| Crystal | Symmetry | Case | Method | Remark | Result |
|---|---|---|---|---|---|
| Zn₄PbS₅ | #160 | - | PBEsol | - | hole mass (harmonic mean over directions) 0.541 m_e |
| Al₂Ga₂PAs₃ | #115 | -0.5% biaxial strain in the (001) plane | PBEsol | - | hole mass (harmonic mean over directions) 0.192 m_e; energy relative to the unstrained cell 0.402 meV/atom; mean in-plane stress, positive in tension -0.589 GPa |
| Al₂LuLaO₆ | #123 | at 5 GPa | PBEsol | doubtful | hole mass (harmonic mean over directions) 0.836 m_e |
| Hf3Ge3N8 | P-6 | - | LDA | - | hole mass (harmonic mean over directions) 1.224 m_e |
| SiGe₅N₈ | #6 | +2.25% shear strain between [010] and [001] | optB86b-vdW | doubtful | hole mass (harmonic mean over directions) 7.274 m_e |
| V₃Al₃N₈ | #166 | - | PBE | - | hole mass (harmonic mean over directions) 0.582 m_e |
| AuKO₂ | #63 | +1% uniaxial strain along [001] | PBE+D3 | doubtful | hole mass (harmonic mean over directions) 2.268 m_e |
| ZrO2 | Pca21 | +2% biaxial strain in the (100) plane | PBEsol | - | hole mass (harmonic mean over directions) 1.808 m_e; energy relative to the unstrained cell 11.46 meV/atom; mean in-plane stress, positive in tension 8.117 GPa |
| MoSSe | #187 | - | LDA | - | hole mass (harmonic mean over directions) 0.774 m_e |
| Hf₂N₂S | #194 | - | PBEsol | - | hole mass (harmonic mean over directions) 0.426 m_e; shear modulus (Hill average) 78.46 GPa; Young's modulus (Hill average) 205.5 GPa; elastic constant C11 296.6 GPa; elastic constant C12 167.2 GPa |
| Zn₅Se₄Te | #119 | +3% shear strain between [110] and [001] | AM05 | - | hole mass (harmonic mean over directions) 0.267 m_e |
| Rb2AgSbCl6 | Fm-3m | -2.4% biaxial strain in the (111) plane | r2SCAN | - | hole mass (harmonic mean over directions) 0.375 m_e; energy relative to the unstrained cell 4.140 meV/atom; mean in-plane stress, positive in tension -0.881 GPa |